Computed values

A cadmium–cadmium defect pair (CdGa–CdGa) in gallium nitride (charge +1, spin 3/2, about C1 symmetry, nucleus: Ga with 4 N at 1.90 to 1.96 Å, 4.09 Å from the atom with the most spin) was studied in HSE06 (remark: the isotropic part lacks core polarization), where its isotropic hyperfine parameter a(⁶⁹Ga) equals -33.3 MHz and its dipolar hyperfine coupling T(⁶⁹Ga) (A∥ = A_iso + 2T) equals 0.97 MHz.